* zinc-blende CdTe [F-43m], In on Cd's site next to Na on Cd's site, charge 0: DFT-r2SCAN (remark: such values missed their lab check, which had only other elements) Te 3d binding energy shift relative to defect-free bulk in the initial-state approximation (single atom 1.7 Å from the defect centre) -0.07 eV, initial-state Te 3d core-level binding-energy shift relative to the perfect crystal, averaged over 2 atoms 3.6 Å from the defect center 0.34 eV, initial-state Te 3d core-level binding-energy shift relative to the perfect crystal, averaged over 2 atoms 3.8 Å from the defect center -0.51 eV, initial-state Cd 3d core-level binding-energy shift relative to the perfect crystal, averaged over 2 atoms 4.0 Å from the defect center 0.03 eV, initial-state Cd 3d core-level binding-energy shift relative to the perfect crystal, averaged over 2 atoms 4.1 Å from the defect center -0.01 eV, Te 3d binding energy shift relative to defect-free bulk in the initial-state approximation (single atom 4.9 Å from the defect centre) 0.37 eV